Simulation summary

Q: What does r²SCAN-D4//ωB97X-D3(BJ) give for the gas-phase dissociative electron attachment e⁻ + TiCp(OH)3 → Ti(OH)3 + Cp⁻ (remark: not checked against measurements)?
A: The 0 K thermochemical limit for the reaction is 1.37 eV.

Q: What does ωB97M-V//ωB97X-D3(BJ) give for the gas-phase dissociative electron attachment e⁻ + TaCpCl4 → TaCpCl3⁻ + Cl (remark: not checked against measurements; a ground state's spin is unsure)?
A: The 0 K thermochemical limit for the reaction is 1.78 eV.

Task: estimate the CCSD(T)//ωB97X-D3(BJ) result for the gas-phase dissociative ionization e⁻ + Ru(C2H4)(CO) → Ru(CO) + C2H4⁺ + 2 e⁻ (remark: not checked against measurements; some of this molecule's thresholds have a large triples correction; a ground state's spin is unsure).
Answer: 0 K thermochemical limit for the reaction 12.11 eV

Task: estimate the CCSD(T)//ωB97X-D3(BJ) result for the gas-phase dissociative ionization e⁻ + AlMe2F → AlMe2⁺ + F + 2 e⁻ (remark: not checked against measurements).
Answer: 0 K thermochemical limit for the reaction 13.13 eV

Q: What does ωB97M-V//ωB97X-D3(BJ) give for dissociative electron attachment to gas-phase MoH(CO)₅ yielding Mo(CO)₅⁻ + H (remark: not checked against measurements; far from the other functionals)?
A: The 0 K thermochemical limit for the reaction is -0.04 eV.

Task: estimate the PBE0-D3(BJ)//ωB97X-D3(BJ) result for the gas-phase ion-pair formation e⁻ + cyclohexanone → C6H9O⁺ (SMILES O=C1[CH]CCCC1) (rearranged) + H⁻ + e⁻ (remark: not checked against measurements).
Answer: 0 K thermochemical limit for the reaction 10.59 eV

Q: What does CCSD(T)//ωB97X-D3(BJ) give for the gas-phase ion-pair formation e⁻ + RuMeCl2 → RuMeCl⁺ + Cl⁻ + e⁻ (remark: not checked against measurements)?
A: The 0 K thermochemical limit for the reaction is 8.31 eV.

Task: estimate the PBE0-D3(BJ)//ωB97X-D3(BJ) result for the gas-phase dissociative electron attachment e⁻ + AsH(tBu) → AsH + tBu⁻ (remark: not checked against measurements).
Answer: 0 K thermochemical limit for the reaction 2.39 eV

Task: estimate the ωB97M-V//ωB97X-D3(BJ) result for the gas-phase dissociative electron attachment e⁻ + Sb(SiH3)3 → Sb(SiH3)2⁻ + SiH3 (remark: not checked against measurements).
Answer: 0 K thermochemical limit for the reaction 0.51 eV

Q: What does r²SCAN-D4//ωB97X-D3(BJ) give for the gas-phase dissociative ionization e⁻ + Mg(OH)(OEt) → Mg(OEt) + OH⁺ + 2 e⁻ (remark: not checked against measurements)?
A: The 0 K thermochemical limit for the reaction is 17.42 eV.

Task: estimate the B2GP-PLYP-D3(BJ)//ωB97X-D3(BJ) result for the process IrI(CO)(g) + e⁻ → Ir(CO)(g) + I⁺(g) + 2e⁻ (remark: not checked against measurements; includes a large, rough spin-orbit shift; a ground state's spin is unsure).
Answer: 0 K thermochemical limit for the reaction 12.49 eV

Task: estimate the ωB97M-V//ωB97X-D3(BJ) result for the gas-phase dissociative ionization e⁻ + RhCp(PMe3) → Rh(PMe3)⁺ + Cp + 2 e⁻ (remark: not checked against measurements; a ground state's spin is unsure).
Answer: 0 K thermochemical limit for the reaction 8.99 eV